Computed values

Crystal; System; Method; Remark; Shortest bond from adsorbate C to surface Ga [Å]; Shortest bond from adsorbate Mg to surface O [Å]; Shortest bond from adsorbate Mg to surface F [Å]; Largest change in Mg-C bond length on adsorption [Å]; Largest change in C-C bond length on adsorption [Å]; Largest change in C-H bond length on adsorption [Å]
MgCp2 adsorbed on fluorinated β-Ga2O3(010), with 2.9 terminal F and 8.7 bridging F per nm²; coverage 0.73 per nm², intact; r2SCAN+rVV10; "partly dissociated, with a bond stretched by over 18%; the surface is metastable, as it has a lower form; a bond of the surface opens"; 2.04; 2.10; 1.96; 1.724; 0.060; 0.016